RPBE on rescaled PBEsol geometries gives a foreign Co atom on the (111) crystal face of rhodium (Fm3̄m) (vicinal (332) face without reconstruction, 12.3 Å terraces separated by close-packed B ledges (triangular microfacets), one Co solute per 8.0 Å of ledge, replacing an outermost-layer Rh atom at the centre of the terrace) an atomic magnetic moment of cobalt of 1.9 μ_B.

RPBE on r²SCAN geometries gives Co diffusion via vacancies in trimolybdenum silicide (Pm3̄n) (substitutional on the Mo site, paired with V_Mo) a local magnetic moment on Co in the most stable configuration of 0 μ_B.

PBEsol gives a foreign Co atom on the (111) crystal face of platinum (Fm3̄m) (surface: vicinal (332) (unreconstructed), step: B (close-packed, triangular microfacet), terrace width: 12.8 Å, coverage: 1 Co/8.3 Å of step, configuration: step-attached adatom) an atomic magnetic moment of cobalt of 2.1 μ_B.

optB86b-vdW on r²SCAN geometries predicts that Co diffusion via vacancies in titanium monosilicide (Pnma) (on the Ti site, paired with a V_Ti, axes b < c < a) has a m_Co at the TS of 0 μ_B.